{"formula": "MgInGaSnN4", "sg": "Pm", "xc": "rSCAN", "remark": "doubtful: it includes the strain energy of another functional's geometry", "E_mix (ref. MgGa2SnN4 and MgIn2SnN4, both Pm) [meV/atom]": -0.990}